First-principles data

With r²SCAN-D4/SMD//B3LYP-D4, we obtain for the aqueous-phase reaction of HCl with Si(SiH3)F2-SiH3 (Si cluster model) that breaks the Si-Si bond (extra explicit H2O: 3, etchant: 1 mol/L, preassociated, mechanism: associative) (remark: this method missed its lab check; the change with temperature is unreliable) a log10 of the Eyring rate per bond in s⁻¹ (80 °C, 1 mol/L of preassociated etchant) of -5.6.
With RPBE//rev-vdW-DF2, we obtain for the dissociation of adsorbed AlBr2Cl into adsorbed AlBrCl and Br on the Al/Sc-terminated Al3Sc(111) surface an activation barrier from the adsorbed reactant of 0.15 eV and an energy of the transition state relative to the gas-phase reactant of -0.89 eV.
Calculations on an isolated pair of neutral Zr and Te atoms (lowest electronic state found, relative to the separate atoms) with scalar-relativistic CCSD(T) (remark: not checked against measurements) yield an interaction energy (0.4 Å apart) of 5645.9 eV, an interaction energy (0.45 Å apart) of 4037.7 eV, an interaction energy (0.5 Å apart) of 2998.6 eV, an interaction energy (0.6 Å apart) of 1736.7 eV, an interaction energy (0.7 Å apart) of 1023.1 eV and an interaction energy (0.8 Å apart) of 612.6 eV.
With rev-vdW-DF2, we obtain for cyclo[CCCHCHCH] adsorbed on Si-terminated NbSi2(10-12) (remark: the surface itself rearranges) a shortest bond from adsorbate C to surface Si of 1.87 Å, a shortest bond from adsorbate C to surface Nb of 2.29 Å, a longest C-C bond length within the adsorbate of 1.48 Å and a C-H bond length within the adsorbate of 1.09 Å.
Calculations on a slab model of the tetragonal Hf0.5Zr0.5O2 (112) surface (P42/nmc, free-standing, 8 cation layers) (indices defined for lattice constants 3.6, 3.6, 5.2 Å, hafnium and zirconium occupying alternate planes, double-sided adsorption with 1 H2O per side in a 37 Å² cell) with r²SCAN+rVV10 (remark: not checked against measurements; it may have no barrier to the lower form; sensitive to the arrangement of H; only metastable) yield a mean bond length in cation layer 7 (counted from the face with the higher vacuum level) of 2.109 Å and a mean bond length in cation layer 8 (counted from the face with the higher vacuum level) of 2.082 Å.
Calculations on an isolated pair of neutral Ru and Lu atoms (lowest electronic state found, head-on collision, by centre-of-mass energy) with scalar-relativistic r²SCAN (remark: not checked against measurements) yield a distance of closest approach (at 1000 eV) of 0.705 Å and a distance of closest approach (at 3000 eV) of 0.522 Å.
Calculations on a Ga atom (neighbours O at 1.80, 1.83 and 1.87 Å; nearest metal Zn at 2.65 Å; 1.49 Å from the defect) with the most spin in its sphere at an O vacancy (charge +1; the missing O was bonded to 1 Ga and 2 Zn; nearest metals Ga at 1.5 Å, Zn at 2.1 Å, Zn at 2.2 Å, Ga at 2.9 Å and Ga at 3.2 Å) in amorphous Ga-Zn oxide (Ga:Zn = 1:1) with HSE06 on r²SCAN geometries (remark: a learned potential made the glass; this form is never the stable one in HSE06) yield a net s spin on the atom (in its PAW sphere) of 0.060 electrons, a net p spin on the atom (in its PAW sphere) of 0.084 electrons and a net d spin on the atom (in its PAW sphere) of 0.018 electrons.
With LAK, we obtain for hexagonal NbS in P-6m2 (remark: not checked against measurements) a ballistic conductance per area (across the (0001) plane) of 1.07 ×10¹⁵ S/m², a ballistic conductance per area (across the (10-10) plane) of 0.821 ×10¹⁵ S/m², a ballistic conductance per area (across the (11-20) plane) of 0.825 ×10¹⁵ S/m², a ballistic conductance per area (across the (10-11) plane) of 0.944 ×10¹⁵ S/m² and a ballistic conductance per area (mean over all planes) of 0.915 ×10¹⁵ S/m².
With r2SCAN meta-GGA, we obtain for the F-vacancy pair (F(O)–V(Ga)) in beta-Ga2O3 in C2/m (charge -2, on the Ga site with 4 O at 1.84 to 1.87 Å, the Ga site with 4 O at 1.84 to 1.87 Å, the Ga site with 4 O at 1.84 to 1.87 Å and the O site with 3 Ga at 1.84 to 1.94 Å) a Bader charge of O (one atom 3.4 Å from the defect's centre) of -1.29 e, a Bader charge of O (mean over 2 atoms 4.0 Å from the defect's centre) of -1.30 e, a Bader charge of Ga (one atom 5.4 Å from the defect's centre) of 2.02 e, a Bader charge of Ga (one atom 5.5 Å from the defect's centre) of 2.01 e and a Bader charge of O (one atom 5.6 Å from the defect's centre) of -1.27 e.
Calculations on an isolated pair of neutral Al and Tc atoms (lowest electronic state found, classical scattering by the repulsive part of the potential, by centre-of-mass energy) with scalar-relativistic MP2 (remark: not checked against measurements; less sure, as one determinant describes the pair poorly) yield a momentum-transfer cross section (at 100 eV) of 3.64 Å², a momentum-transfer cross section (at 300 eV) of 2.18 Å², a momentum-transfer cross section (at 1000 eV) of 1.06 Å² and a momentum-transfer cross section (at 3000 eV) of 0.507 Å².
With TASK on r²SCAN geometries, we obtain for SnO2 (P42/mnm) with Se on 2.08% of the O sites (1.1×10²¹ cm⁻³) (periodic array of neutral dopants, at the undoped r2SCAN lattice, site symmetry m, no spin-orbit coupling) (remark: the same calculation in HSE06 missed its lab check; another form is close in energy, and other methods may prefer it; other states lie between the host-like edges) a calculated change in the band gap on doping (between the host-like band edges) of 0.187 eV.
With HSE06 hybrid DFT, we obtain for an O vacancy (charge +1; the missing O was bonded to 2 In and 1 Ga; nearest metals Ga at 1.9 Å, In at 1.9 Å, In at 2.5 Å, Zn at 3.2 Å and In at 3.5 Å) in a-InGaZnO4 (low density, 5.53 g/cc) (remark: not checked against measurements; a learned potential made the glass) an energy relative to the mean of the two neighbouring charge states (positive if this form is never stable) of 0.96 eV.
With scalar-relativistic r²SCAN, we obtain for the isolated neutral Ti–Zr diatomic system (lowest-lying electronic state obtained) a highest occupied orbital energy (0.6 Å apart) of -4.84 eV, a highest occupied orbital energy (0.7 Å apart) of -4.44 eV, a highest occupied orbital energy (0.8 Å apart) of -5.74 eV, a highest occupied orbital energy (0.9 Å apart) of -5.37 eV, a highest occupied orbital energy (1 Å apart) of -4.44 eV and a highest occupied orbital energy (1.1 Å apart) of -3.90 eV.
Calculations on an extra Na atom in amorphous CaMgSi2O6 (Fermi level at mid-gap) with PBEsol on r²SCAN geometries (remark: not checked against measurements; a learned potential made the glass) yield a most stable charge state of 1 e.
With transition-state theory on ωB97M-V//r²SCAN+rVV10, we obtain for the reaction O-H* + BuCN → O-(BuCN·H)* (BuCN = pentanenitrile) on amorphous HfO2 with 6.7 OH/nm² (in-plane cell area 1.19 nm², pressure of the gas 10 Pa) (remark: r2SCAN+rVV10 missed its lab check on sticking probabilities; one patch of a glass that a learned potential made; the product can fall back, so it assumes a further step that takes 1 s) a log10 of the net rate per site in s⁻¹, ignoring competing reactions (150 °C) of -8.0, a log10 of the net rate per site in s⁻¹, ignoring competing reactions (250 °C) of -6.8, a log10 of the net rate per site in s⁻¹, ignoring competing reactions (350 °C) of -7.1 and a log10 of the net rate per site in s⁻¹, ignoring competing reactions (450 °C) of -8.3.
Calculations on a Cl atom (bonded to Mo; one of 2 alike) of intact adsorbed MoO2Cl2 on (OH + H)/Si(100)-(2×1) (one pair per dimer, all OH on one side of the row) (0.85 nm⁻² coverage) with r²SCAN ΔSCF on r²SCAN+rVV10 geometries (remark: not checked against measurements; at best metastable, as a reacted form is lower) yield an initial-state part of the Cl 2p3/2 shift (relative to Cl bonded to Mo in gaseous MoO2Cl2) of -1.18 eV.
With B2GP-PLYP-D3(BJ)//ωB97X-D3(BJ), we obtain for dissociative electron attachment to gas-phase SeO(OH) yielding Se(OH)⁻ + O (remark: not checked against measurements) a thermochemical threshold energy at 0 K of 2.37 eV.
With rev-vdW-DF2, we obtain for the reaction O2* → 2 O* on Ir(111) precovered with 1.9 (MeCp) per nm² (lateral cell area: 1.61 nm²) a O-O distance in the transition state (breaking bond) of 1.68 Å, a magnitude of the transition state's imaginary frequency (rigid slab) of 371 cm-1, a net Bader charge on the adsorbate in the transition state of -0.97 e and a zero-point correction to the forward barrier of -0.03 eV.
Calculations on the reaction SiCl2OC(CH3)(CHC(CH3)(O))* → SiClOC(CH3)(CHC(CH3)(O))* + Cl* on Ni/Si-terminated NiSi(010) (axes b < a < c) with RPBE//rev-vdW-DF2 yield an activation barrier from the adsorbed reactant of 0.50 eV.
Calculations on a regular Al-O bond near the interface of amorphous Al2O3 on amorphous InGaZn4O7 (1.3 Å into the amorphous Al2O3 from interface 2, total charge 0, reaction: among the atoms of Al-O + HF, a step that breaks Ga-O, In-O, Zn-F, Zn-O, O-Al, O-H, Al-O and Al-O and forms In-O, Zn-O, O-Al, O-H, O-Al, Al-O, Al-F and Al-F) with HSE06 hybrid DFT (remark: one path at one site in one model; not checked against measurements) yield a reaction energy (final less initial state) of 0.40 eV.
With ωB97X-D3(BJ), we obtain for gaseous PtH2(CH3)2(cod) (cod: 1,5-cyclooctadiene) a dipole moment of 3.59 D.
With HSE06 hybrid DFT, we obtain for V_O with 2 added F near the a-HfO2/a-InGa3Zn2O8 interface (depth in a-HfO2 = 0.1 Å, relative to interface 2) (remark: one site in one model; the defect moves or rebonds away from this site; a lower structure may be missing; includes a wider rearrangement of the stack; not checked against measurements) a binding energy (positive if bound) relative to 2 separate atoms of interstitial F 4.0 Å into the amorphous HfO2 (Fermi level at the VBM of amorphous InGa3Zn2O8) of -1.81 eV.
Calculations on the gas-phase dissociation HtBu-amd⁺ → (CH3)2CNC(CH3)NHC(CH3)3 + CH3⁺ (parent molecule: N,N'-di-tert-butylacetamidine) with ωB97M-V//ωB97X-D3(BJ) (remark: not checked against measurements) yield a dissociation energy at 0 K of 5.53 eV.
With HSE06 hybrid DFT, we obtain for the vacancy-vacancy pair (V(O)–V(O)) in alpha-Al2O3 in R-3c (charge -1, spin 1/2, about Ci symmetry, nucleus: Al with 3 O at 1.88 to 2.06 Å, with the most spin, mean of 2 alike) (remark: the isotropic part lacks core polarization) an isotropic ²⁷Al hyperfine coupling a of 241 MHz and an axial ²⁷Al hyperfine coupling b (A∥ = a + 2b) of 25.1 MHz.